r²SCAN predicts that Ga in place of Ge at the interface of TiGe2(010) on Ge(001) (1.24×10¹⁴ per cm²) (remark: the Fermi level reaches a band edge; an idealized interface; this method failed its lab check) has an electron barrier of 0.38 eV and a hole barrier of -0.03 eV.
r2SCAN with HSE06 band edges predicts that the interface between Hf4CuSi4 and GaAs(001) (remark: this method failed its lab check) has an electron barrier of 0.73 eV and a hole barrier of 0.49 eV.
HSE predicts that La in place of Ni at the interface of NiGe(101) on Ge(111) (1.79×10¹⁴ per cm²) (remark: another sort of site lies lower; a lone dopant may differ; an idealized interface; the same calculation in r2SCAN failed its lab check) has an electron barrier of 0.51 eV and a hole barrier of 0.24 eV.
r2SCAN with hybrid band edges gives Al0.9Si0.1O1.33N0.15 in contact with GaN (remark: a learned potential made the glass; this method failed a lab check: barrier for electrons) an electron barrier of 2.549 eV.
r2SCAN+rVV10 with HSE06 band edges gives Imm2 Cu2SnTe3(121) on C2/c SrGa4O7(100) (remark: this method failed a lab check: a barrier's change between two metals on one substrate) an electron barrier of 1.63 eV and a hole barrier of 2.74 eV.
r2SCAN with HSE06 band edges gives the interface between TiSi2 and Si(001), with In segregated at the interface (remark: this method failed its lab check) an electron barrier of 0.53 eV and a hole barrier of 0.59 eV.
r2SCAN+rVV10 with HSE06 band edges predicts that a ZrTe3(10-1) (P21/m) contact to YInO3(11-20) (P63cm) (remark: this method failed a lab check: a barrier's change between two metals on one substrate) has an electron barrier of 0.79 eV and a hole barrier of 2.78 eV.
r2SCAN with HSE06 band edges predicts that the interface between TiZn3 and Ga2AsSb(001) (remark: this method failed its lab check) has an electron barrier of 0.18 eV and a hole barrier of 0.24 eV.
r2SCAN with HSE06 band edges gives the interface between ErSi and ZnSe(001) (remark: this method failed a lab check: a barrier's change between two contacts on one III–V crystal; this method failed a lab check: a barrier's change between two nitrides or other such compounds on Si or Ge; 4f levels left out) an electron barrier of 0.87 eV and a hole barrier of 1.43 eV.
r2SCAN with HSE06 band edges gives the interface between NiSb and Si(001) (remark: this method failed its lab check) an electron barrier of 0.52 eV and a hole barrier of 0.60 eV.
r2SCAN with HSE06 band edges predicts that the interface between MoAl5 and α-Ga2O3(0001) (remark: this method failed its lab check) has an electron barrier of -0.58 eV and a hole barrier of 5.20 eV.
r2SCAN with hybrid band edges gives Ga0.8Sr0.2O1.4 in contact with 4H-SiC (remark: a learned potential made the glass; this method failed a lab check: barrier for electrons) an electron barrier of -0.942 eV.
r2SCAN+rVV10 with HSE06 band edges gives a LaRh(010) (Cmcm) contact to BaCu4S3(010) (Cmcm) (remark: this method failed a lab check: a barrier's change between two metals on one substrate) an electron barrier of -0.10 eV and a hole barrier of 0.97 eV.
r2SCAN with HSE06 band edges predicts that the interface between YAs and Ge(111) (remark: this method failed its lab check) has an electron barrier of 0.03 eV and a hole barrier of 0.63 eV.
r2SCAN+rVV10 with HSE06 band edges gives a Nb5Se4(110) (I4/m) contact to Ba2ZrS4(001) (I4/mmm) (remark: this method failed a lab check: a barrier's change between two metals on one substrate) an electron barrier of -0.21 eV and a hole barrier of 1.57 eV.
r2SCAN with HSE06 band edges predicts that the interface between PtAl2 and Si(111) (remark: this method failed its lab check) has an electron barrier of 0.76 eV and a hole barrier of 0.36 eV.
r2SCAN+rVV10 with HSE06 band edges predicts that a PtSn2(111) (Fm-3m) contact to Ca3Ti2O7(100) (Cmc21) (remark: this method failed a lab check: a barrier's change between two metals on one substrate) has an electron barrier of 0.52 eV and a hole barrier of 3.52 eV.
r2SCAN+rVV10 with HSE06 band edges predicts that Pm-3m LaSn3(110) on F-43m BAs(110) (remark: this method failed a lab check: a barrier's change between two metals on one substrate) has an electron barrier of 1.39 eV and a hole barrier of 0.36 eV.
r2SCAN with HSE06 band edges predicts that the interface between NiSi2 and Si(111), with Te segregated at the interface (remark: this method failed its lab check) has an electron barrier of 0.18 eV and a hole barrier of 0.94 eV.
r2SCAN with HSE06 band edges predicts that the interface between Ti2Pd and Ge(001) (remark: this method failed its lab check) has an electron barrier of 0.45 eV and a hole barrier of 0.20 eV.
r2SCAN+rVV10 with HSE06 band edges gives the Ti(0001)–LiF(001) interface an electron barrier of 4.57 eV.
r2SCAN+rVV10 with HSE06 band edges gives Fd-3m PrMg2(100) on C2/m GaTe(20-1) (remark: this method failed a lab check: a barrier's change between two metals on one substrate; 4f levels left out) an electron barrier of 1.09 eV and a hole barrier of 0.56 eV.
r2SCAN with HSE06 band edges gives the interface between Cr3Ge and AlSb(110) (remark: this method failed its lab check) an electron barrier of 0.87 eV and a hole barrier of 0.70 eV.
r2SCAN+rVV10 with HSE06 band edges gives a Pd5B2(100) (C2/c) contact to LaTaO4(001) (P21/c) (remark: this method failed a lab check: a barrier's change between two metals on one substrate) an electron barrier of 1.51 eV and a hole barrier of 3.48 eV.